First-principles data

We ran HSE06 on a (1 0 0)-oriented surface of tetragonal VK3O4 (space group I-42m, No. 121) (film thickness 5.6 Å) and found that its VBM depth below vacuum is 4.58 eV.